trigonal Al₅As₃BN₃ [P3m1], point defect O_{N} (site 1 of 3), substituted fraction x = 1/12 by HSE06 => mean density of states in a window of roughly ±0.4 eV centred on E_F 0.080 states/eV per atom
monoclinic BaMg₁₁Zn [C2/m], neutral point defect Mgᵢ, 52-atom simulation cell by r²SCAN => mean density of states in a window of roughly ±0.4 eV centred on E_F 0.401 states/eV per atom